Calculations on NbTi<sub>2</sub>B<sub>4</sub> in Immm, no. 71 with r2SCAN yield a volume of 10 Å³/atom.

Calculations on a Bi<sub>2</sub>Te<sub>3</sub>(0001)/WS<sub>2</sub>(0001) junction with r2SCAN+rVV10 yield a work of separation of 0.275 J/m², a shortest distance across of 3.49 Å and an interface dipole of -0.0842 eV.

Calculations on an orthorhombic BaTiO<sub>3</sub>(010)/AgI(110) junction with r2SCAN+rVV10 yield a work of separation of 0.443 J/m², a shortest distance across of 2.20 Å and an interface dipole of -1.24 eV.

With r2SCAN+rVV10, we obtain for Pnma PtSi(101) on P42/mnm RuO2(110) a work of separation of 1.98 J/m², a shortest distance across of 1.65 Å and a contact potential of -0.333 eV.

With r2SCAN, we obtain for Hf<sub>2</sub>BN in Cmcm, no. 63 a work of adhesion to Cu(111) by r2SCAN of 2.91 J/m².

Calculations on TiAl(101) in contact with YOF(0001) (rhombohedral oxyfluoride structure) with r2SCAN+rVV10 (remark: this method failed a lab check: a work of adhesion's change between two substrates) yield a work of separation of 0.540 J/m², a work of adhesion (at most twice the metal's surface energy) of 0.544 J/m² and a contact angle of 137 degrees.

With r2SCAN+rVV10 with HSE06 band edges, we obtain for the HfSe<sub>3</sub>(10-1)/InF<sub>3</sub>(10-14) heterointerface a valence offset (film less substrate) of 5.30 eV and a conduction offset (film less substrate) of -0.307 eV.

With r2SCAN+rVV10, we obtain for a CdBr<sub>2</sub>(0001) [4H polytype]/Mg<sub>4</sub>Ta<sub>2</sub>O<sub>9</sub>(0001) junction a work of separation of 0.322 J/m², a shortest distance across of 2.83 Å and an interface dipole of 0.252 eV.

Calculations on a Cu<sub>2</sub>O(110)/K<sub>3</sub>OI(110) junction with r2SCAN+rVV10 yield a work of separation of 1.48 J/m², a shortest distance across of 1.77 Å and an interface dipole of 3.16 eV.

With HSE06 with spin–orbit coupling, we obtain for GaSb/In0.625Al0.1875Ga0.1875As on GaSb(001) an electron barrier from the first layer into the second of -0.638 eV, a hole barrier from the first layer into the second of 0.550 eV, a theoretical first layer's gap of 0.589 eV and a theoretical second layer's gap of 0.501 eV.

Calculations on a CaZrO<sub>3</sub>(001)/InSb(110) junction with r2SCAN+rVV10 yield a work of separation of 0.515 J/m², a shortest distance across of 2.20 Å and an interface dipole of -0.965 eV.

Calculations on PdCoO2(0001) on top of Cs2PtCl6(110), fit 2 with r2SCAN+rVV10 with HSE06 band edges (remark: this method failed a lab check: a barrier's change between two metals on one substrate) yield an electron barrier of 0.408 eV and a hole barrier of 2.75 eV.